Calculated properties

compound, symmetry, system, functional, "resistivity at 300 K of a square wire 8 nm wide in r2SCAN, with any correction for spin-orbit coupling [μΩ cm]"
AlCoFeSi, "F-43m, #216", spin-orbit: if heavy, r²SCAN, 59.9